Calculated properties

[r2SCAN+rVV10] bare Ag(111) following fluorine adsorption, 1.2 × 10¹⁴ cm⁻² F added, 0.86 nm² cell (remark: from a provisional projection): pre-modification mean ICOHP of the Ag-Ag back bonds that survive, at surface Ag that becomes bonded to 1 added F = -0.62 eV, ⟨ICOHP⟩ of intact Ag–Ag backbonds, after modification, surface Ag with 1 added F = -0.57 eV
[spin-polarized r2SCAN+rVV10 on geometries relaxed without spin] ferroelectric o-phase (Pca21) Hf₀.₅Zr₀.₅O₂ (001) layer between two grounded Ti-terminated TiN (111) contacts, 8 cation planes thick, ordered alloy, rock-salt TiN strained to fit the film, abrupt single-domain model, polarization counted from cubic fluorite, polarized from bottom to top, with one added H atom between cation planes 3 and 4 from the bottom, one per 79 Å², neutral cell (remark: not checked against measurements; the film became distorted at an interface): defect formation energy of the additional H, from H₂ at 0 K, without corrections = 2.00 eV
[PBE0-D3(BJ)//ωB97X-D3(BJ)] product complex of the gas-phase ligand exchange W((CH3)3CN)2(N(CH3)2)2 + BH3 → WH((CH3)3CN)2(N(CH3)2) + BH2N(CH3)2, singlet (remark: not checked against measurements): ΔH(298 K) relative to separated reactants = -205.4 kJ mol⁻¹
[LAK on r2SCAN geometries] Zn₂SnO₄ (P₄₁₂₂) doped with 3.1×10^21 cm^-3 F on O sites (6.25% substitution), periodic array of neutral dopants, site beside 3 Zn and 1 Sn, at the undoped r2SCAN lattice, site symmetry 1, no spin-orbit coupling (remark: the same calculation in HSE06 missed its lab check; another form is close in energy, and other methods may prefer it): calculated shift in bandgap energy from the undoped to the doped crystal (host-like band edges) = -0.214 eV
[hybrid DFT (HSE06)] w-AlN, Sc_Al-Nᵢ associate, charge 0, spin 1/2, about Cs symmetry, nucleus: Sc with 6 N at 2.03 to 2.78 Å, part of the defect, 2.08 Å from the atom with the most spin (remark: transition-metal guests' couplings missed their lab check): ⁴⁵Sc HFC principal component A_ii (smallest by absolute value) = -11.0 MHz, principal ⁴⁵Sc hyperfine coupling constant (second largest in magnitude) = -13.7 MHz, ⁴⁵Sc A-tensor principal component of largest magnitude = -13.8 MHz, ⁴⁵Sc hyperfine A_iso (core-polarization term) = 1.85 MHz
[PBE0-D3(BJ)//ωB97X-D3(BJ) (ωB97X-V for some structures)] product complex of the gas-phase abstraction Ru(chd)(CO)3 + O → Ru(cyclo[CH2CHCHCHCHCH])(CO)3 + OH, triplet; chd: 1,3-cyclohexadiene (remark: not checked against measurements): ΔH(298 K) relative to separated reactants = -230.2 kJ mol⁻¹
[DFT (r2SCAN)] sinoite (Si₂N₂O), Sb_Si center, net spin 1 μB at charge -2 and 0 μB at charge -3, in a metastable form at charge -3 (remark: one charge is never the lowest (negative U); the same atoms are lower as another defect; such barriers missed their lab check, and real ones can be far lower): classical electron capture barrier at charge -2 from the configuration coordinate diagram = 0.07 eV, Marcus activation energy for electron capture by the defect in charge state -2 = 0.06 eV
[DFT (PBEsol)] pristine Ru(0001), band of the antisymmetric C-H stretch of CH3 bonded to three Ru (2 modes per cell) at the reacting site after the step OMe* → O* + CH3* (earlier: OMe is adsorbed alone), 1.0 nm² cell (remark: not checked against measurements; the product may have lower forms): absolute IR intensity A per cell (E-field perpendicular to the surface) = 0.0 km/mol
[HSE06 ΔSCF on r2SCAN+rVV10 geometries] pristine monoclinic ZrO₂(-111), surface Zr atom (bonded to 6 O, and to O of the adsorbate; 1.4 Å below the adsorbate-free surface's top heavy atom) beside adsorbed atomic O, coverage 0.75 per nm² (remark: its lab check passed, but had no case like this; its calibration, in a metal, may not carry over; less sure for a transition metal in a compound): Zr 3d5/2 binding energy (referenced to the vacuum level of the adsorbate-free surface, calibrated to one measured line) = 187.03 eV
[B3LYP-D4/C-PCM] the second transition state in the aqueous cleavage of the Si-N bond of Si(NH2)3-N(SiH3)2 (a cluster model of silicon nitride) by HF2⁻ with NH4⁺, 3 further explicit waters, etchant at 1 mol/L, its parts already together, associative path; at this point: H transfer: Si(central)–N(leaving) bond length = 1.762 Å, modulus of the imaginary frequency ω_i = 1075 cm⁻¹
[r2SCAN+rVV10] a-GeSe₂, one He atom, at one cell's lowest site, centred 3.54 Å from the nearest atom of the undisturbed glass, closest contact He to Se 3.54 Å, at rest (remark: a learned potential made the glass): highest harmonic frequency of the guest (host atoms fixed) = 80 cm⁻¹, 2nd highest harmonic eigenfrequency of the guest with the glass immobilised = 70 cm⁻¹, harmonic vibrational frequency of the guest's 3rd highest mode with the glass atoms frozen = 70 cm⁻¹
[DFT (r2SCAN)] HfZrO₄ (Pc, monoclinic), Ga_Hf-N_O associate, polar orthorhombic phase, Hf and Zr in alternate (001) planes, charge +1, at a 3-fold site of O, C1 symmetry, atom: the defect's N, with 1 O, 1 Ga and 1 Zr as neighbours: largest wavenumber from the one-atom partial Hessian (rest of the lattice frozen) = 745 cm⁻¹, single-atom vibrational frequency along the axis of intermediate stiffness with all other atoms frozen = 619 cm⁻¹, single-atom vibrational frequency in the softest direction with all other atoms frozen = 360 cm⁻¹